Task: estimate the r2SCAN+rVV10 result for the reaction Si-CH3 + HBr → Si-Br + CH4 of one molecule with one Si-CH3 bond in a-SiCN:H with 39 at.% H (modeled as Si$_{36}$N$_{22}$C$_{28}$H$_{54}$) (attack at the Si of one SiN2C2 unit, 1.86 Å bond taken as typical, leaving C attached to 3 H and 1 Si at 110°, 111° and 112° to this bond) (remark: the glass is a bond-switching model).
Answer: ΔZPE of the pre-reaction complex (vs. free molecule + bare glass) 0.05 eV, ΔZPE‡ relative to the separated gas molecule and glass host 0.09 eV and reaction zero-point correction ΔZPE (vs. free gas and empty glass, by-product outgassed) 0.09 eV

Task: estimate the r2SCAN+rVV10 result for the reaction Si-CH3 + NH3 → Si-NH2 + CH4 of one molecule with one Si-CH3 bond in organosilicate glass (SiCOH) with CH3/Si = 2/3 (Si$_{27}$C$_{18}$O$_{45}$H$_{54}$ model) (attack at the Si of one SiO3C1 unit, 1.84 Å bond taken as typical, leaving C attached to 3 H and 1 Si at 109°, 110° and 113° to this bond) (remark: the glass is a bond-switching model).
Answer: ΔZPE of the pre-reaction complex (vs. free molecule + bare glass) 0.06 eV, ΔZPE‡ relative to the separated gas molecule and glass host -0.04 eV and reaction zero-point correction ΔZPE (vs. free gas and empty glass, by-product outgassed) 0.00 eV

Task: estimate the r2SCAN+rVV10 result for the reaction Si-O + HF → Si-F + H-O of one molecule with one Si-O bond in Si$_{28}$B$_6$P$_4$O$_{75}$ model of BPSG with three B and two P for every 14 Si (for one representative 1.62 Å Si–O bond, attacked Si coordinated by 4 O, leaving O by 2 Si, Si–O–Si angle 143°) (remark: the glass is a bond-switching model).
Answer: ΔZPE of the pre-reaction complex (vs. free molecule + bare glass) 0.08 eV and ZPVE contribution to the reaction energy ΔE$_r$ (w.r.t. the gas-phase reactant and guest-free glass) 0.10 eV